α-alumina, complex formed by a missing Al atom and substitutional C on the Al site, charge 0, spin 1, about C1 symmetry, nucleus: Al with 6 O at 1.81 to 2.05 Å, 10.75 Å from the atom with the most spin
functional: HSE
remark: the ground state is unsure
e²qQ/h of ²⁷Al: 5.63 MHz
η: 0.06
spin density integrated over the atom's Voronoi cell: -0.007 electrons
atomic s spin population ρ_s (PAW sphere): -0.002 electrons
p-orbital spin population in the atom's PAW sphere: -0.004 electrons
integrated d spin density inside the atomic PAW sphere: -0.001 electrons

wurtzite AlN (space group P63mc), Sr on Al's site, charge +2, spin 3/2, about Cs symmetry, nucleus: Al with 4 N at 1.85 to 1.92 Å, 1.92 Å from the atom with the most spin, mean of 2 alike
functional: r2SCAN on HSE06 geometries
remark: the ground state is unsure
e²qQ/h of ²⁷Al: 6.63 MHz
spin density integrated over the atom's Voronoi cell: -0.005 electrons